Computed values

## isolated Ni⁰–Xe⁰ atom pair, ΔE = E_pair − ΣE_atom, lowest electronic state identified
scalar-relativistic r2SCAN results
remark: not checked against measurements
potential energy of interaction with the atoms 0.3 Å apart: 9212.6 eV
potential energy of interaction with the atoms 0.35 Å apart: 6191.0 eV
potential energy of interaction with the atoms 0.4 Å apart: 4348.5 eV
potential energy of interaction with the atoms 0.45 Å apart: 3090.7 eV
potential energy of interaction with the atoms 0.5 Å apart: 2202.4 eV
potential energy of interaction with the atoms 0.6 Å apart: 1196.2 eV

## reaction CH2CCHCHCHCHCC* → CH2CCHCH* + CHCHCC* on Si-terminated PtSi(011) (axes b < a < c)
r2SCAN+rVV10//rev-vdW-DF2 results
remark: the same calculation in rev-vdW-DF2 missed its lab check; a much lower path may exist
activation energy from the adsorbed reactant: 2.06 eV

## hexagonal CaNi2Si (No. 194)
r2SCAN meta-GGA results
remark: not checked against measurements
Ca-s fraction of the projected DOS at the Fermi energy: 5 %
Ca p-orbital share of the PDOS at EF: 2 %
Ca d-orbital share of the PDOS at EF: 5 %
Ni-s fraction of the projected DOS at the Fermi energy: 11 %
Ni p-orbital share of the PDOS at EF: 6 %
Ni d-orbital share of the PDOS at EF: 48 %

## a-InZnO (In:Zn = 1:3), O atom (bonded to 1 In and 3 Zn; 3.78 Å from the defect) at interstitial H (charge +1; as a hydroxyl; nearest metals Zn at 2.5 Å, Zn at 2.5 Å, Zn at 2.6 Å, Zn at 2.6 Å and Zn at 2.6 Å)
r2SCAN meta-GGA results
remark: not checked against measurements; a learned potential made the glass; includes a lasting rearrangement of the glass; without the cell's charged background, about 0.2 eV higher per unit of positive charge; with the core hole its sign may differ
O 1s XPS binding energy shift (initial-state approximation) referenced to the mean of all O sites in the defect-free film: -0.42 eV
initial-state O 1s core-level binding energy shift relative to the same atom in the defect-free structure: 0.01 eV

## amorphous SiO2 with 4.1 Si-CH3 groups/nm², surface C atom (bonded to 2 H, and to 2 O of the adsorbate; 0.7 Å below the adsorbate-free surface's top heavy atom) beside reacted O3 (split into CH3O (with CH3 from the slab, with no bond to the surface) and O2 (on C and Si)), surface coverage 0.69 nm⁻²
PBEsol ΔSCF on r2SCAN+rVV10 geometries results
remark: its lab check passed, but had no case like this; one small patch, and a learned potential made the glass; other products may be lower
C 1s binding energy (referenced to the vacuum level of the adsorbate-free surface, calibrated to one measured line): 292.71 eV

## gas-phase reaction Bi(NiPr2)3 → Bi(NiPr2)2 + NiPr2
r2SCAN-D4//PBE0-D3(BJ) results
remark: not checked against measurements
bond strength as the dissociation enthalpy at T = 298 K: 131.7 kJ mol⁻¹

## Si0.5Ge0.5(100)-(2×1), with one H on each dimer atom, etch step (*Ge)(*GeH)(*Si)SiH + HCl(g) → (*Ge)(*GeH)(*Si)SiCl + H2(g) (HCl replacing H), at a site where one Si atom starts bonded to H at 1.49, Si at 2.36, Ge at 2.40, Ge at 2.45 Å, 1.22 nm² cell
ωB97M-V//r2SCAN+rVV10 results
remark: r2SCAN+rVV10 missed its lab check on barriers; one random arrangement of the alloy
reaction barrier with respect to the adsorbed reactant: 1.37 eV
transition-state energy relative to the separated reactants: 1.18 eV
Ea,rev (from the adsorbed products): 2.05 eV
largest cumulative energy rise from any state to a later one on the reaction and desorption pathway: 1.37 eV

## InGaZnO4 in the amorphous phase, O atom (neighbours Ga at 1.83 Å (which has 3 O), Zn at 1.96 Å (4 O), In at 2.02 Å (5 O); 3.1 Å from the defect) at an O vacancy (charge +1; the missing O was bonded to 1 In, 1 Ga and 1 Zn; nearest metals Ga at 1.9 Å, Zn at 2.3 Å, In at 2.5 Å, Zn at 3.2 Å and In at 3.4 Å)
LAK on r2SCAN geometries results
remark: a learned potential made the glass; it may ionize in a larger cell; this form is never the stable one in HSE06
s-orbital spin population in the atom's PAW sphere: 0.006 electrons
p contribution to the atom's net spin in its projector augmented-wave (PAW) sphere: 0.028 electrons

## Ir(111) with adsorbed NH and no other surface species or termination layer, adsorbed without dissociation, 0.98/nm²
r2SCAN+rVV10 results
adsorbate net charge from Bader analysis: -0.56 e
change in work function on adsorption (ΔΦ): -0.41 eV
absolute value of the Hirshfeld magnetic moment on the adsorbate: 0.00 μ_B

## HfO2-on-SiO2 dielectric stack on the (110) surface of silicon, Si atom (bonded to 3 O at 1.61 to 1.67 Å and 1 Si at 2.31 Å; 1.3 Å from the defect's centre; 1.4 Å into the amorphous SiO2 from the SiO2/HfO2 interface nearest the channel's upper face) at an O vacancy (charge 0; 2.5 Å into the amorphous SiO2 from the Si/SiO2 interface at the channel's upper face) in a stack
PBEsol ΔSCF on HSE06 geometries results
remark: atoms' shifts narrowly missed their lab check; one small model of the interface; the frozen core made Si's shifts 12% too large in test molecules
Si 2p BE shift vs. the same atom without the defect: -0.60 eV
ΔEB^initial(Si 2p) vs. the same atom without the defect: -0.24 eV
Si 2p chemical shift due to final-state effects, relative to the same atom in the defect-free system: -0.36 eV

## wz-AlN with Sc on 25% of all cation sites, ordered into alternate cation layers along c, Al36Sc12N48 supercell, zero stress, monodomain
r2SCAN meta-GGA results
stiffness matrix element C11: 331 GPa
stiffness matrix element C12: 136 GPa
stiffness matrix element C13: 124 GPa
stiffness matrix element C33: 272 GPa
stiffness matrix element C44: 96 GPa

## Cl-covered Si(001)-2×1, reaction SiCl2(g) + Cl* → SiCl3* (insertion in a surface bond) at a surface Si atom, 2.36 nm² cell
transition-state theory on ωB97M-V//r2SCAN+rVV10 with a CCSD(T) cluster correction results
remark: not checked against measurements
log10 of the number of barrier crossings per second per free site from the gas at 1 Torr, 400 °C: -1.4
log10 of the number of barrier crossings per second per free site from the gas at 1 Torr, 600 °C: -0.8
log10 of the number of barrier crossings per second per free site from the gas at 1 Torr, 800 °C: -0.3
log10 of the number of barrier crossings per second per free site from the gas at 1 Torr, 1000 °C: 0.0
log10(k/s⁻¹) from the adsorbed state at 400 °C: 7.4
log10(k/s⁻¹) from the adsorbed state at 600 °C: 8.3